Simulation summary

With r2SCAN, we obtain for Zr2O (#162) a bulk modulus of 170 GPa.
Calculations on Sc3NiSn2 (Pnma) with r2SCAN yield a bulk modulus of 81 GPa.
Calculations on Ga3AlN4 (Pmn21) with r2SCAN yield a bulk modulus of 201 GPa.
Calculations on ordered Hf0.5Zr0.5N (#166) with r2SCAN+rVV10 yield a bulk modulus of 275 GPa.
With r2SCAN, we obtain for AlPd2Sr (#62) a bulk modulus of 76 GPa.
Calculations on ReHfSi (#189) with r2SCAN yield a bulk modulus of 232 GPa.
With r2SCAN, we obtain for InPt2Y2 (#127) a bulk modulus of 107 GPa.
With r2SCAN, we obtain for Mo17CuN36 (#160) a bulk modulus of 329 GPa.
Calculations on Cs2FeO4 (Pnma) with r2SCAN yield a bulk modulus of 26 GPa.
With r2SCAN+rVV10, we obtain for PbSrO2 (#11) a bulk modulus of 32 GPa.
With r2SCAN, we obtain for Pt24CoCa7O48 (#65) a bulk modulus of 209 GPa.
Calculations on Al2Ga4O9 (#12) with r2SCAN yield a bulk modulus of 190 GPa.